compound  symmetry  case  method  remark  result  measured
rhombohedral La3SeO3  R-3, #148  at the lattice parameters of La3SO3  HSE06  -  calculated E_g 0.83 eV  -
hcp hafnium  -  -  LDA  without LO-TO splitting  highest-frequency Γ mode without LO–TO splitting 111 cm-1  -
Bi2GeTe4  I-4m2  -  rSCAN  doubtful: it includes the strain energy of another functional's geometry  E_f -0.06 eV per atom  Bi2GeTe4 (R-3m): formation enthalpy = -114 kJ/mol
YZnPTe  R-3m  -  r2SCAN+D3(BJ)  -  lattice constant a 4.105 Å; length of lattice vector c 41.13 Å; ρ 5.193 g/cm³; average nearest-neighbor distance ⟨d_NN⟩ 2.699 Å  -
tetragonal Sc4In2BN7  I4mm, #107  -  MACE-MPA-0 (machine-learned potential)  without LO-TO splitting  highest-frequency Γ mode without LO–TO splitting 1082 cm-1  -
orthorhombic IrCo3Ni2  Amm2, #38  -  r2SCAN  -  longitudinal sound speed in the polycrystalline material 5.646 km/s; polycrystalline shear wave velocity 2.958 km/s; Θ_D (elastic) 437.6 K  -
monoclinic Sc2CoGaGe  C2/m, #12  -  SevenNet-l3i5 (machine-learned potential)  -  mean atomic volume 17.4 Å^3/atom  -
trigonal TaSn3S2Se6  P3m1, #156  pressure: 3 GPa  rev-vdW-DF2  -  mean density of states in a window of roughly ±0.4 eV centred on E_F 0.232 states/eV per atom  -
tetragonal Ag2CuAlSe4  I-4, #82  +1.2% [001] uniaxial strain  PBEsol+DMFT  -  maximum long-time d-shell magnetic moment in the paramagnetic phase 0.024 μ_B; highest instantaneous on-site magnetic moment of the d electrons 0.402 μ_B; effective mass enhancement 1.004  -
triclinic C10H6Cl6N2O2  P-1, #2  -  LDA  doubtful: it includes the strain energy of another functional's geometry  E_f -0.35 eV per atom  -
cubic SiCl4 (silicon tetrachloride)  I-43m, #217  -  rev-vdW-DF2  -  orientationally averaged effective hole mass (harmonic average) 2.064 m₀; median of the energy distribution of optical transitions 9.976 eV  -
trigonal SrOsFeS6  P-31m, #162  -  PBEsol  -  ρ 5.138 g/cm³; average nearest-neighbor distance ⟨d_NN⟩ 2.349 Å; lattice constant a 6.206 Å; length of lattice vector c 10.20 Å; ⟨d_NN⟩ (S site, 2-fold coordination) 2.277 Å  -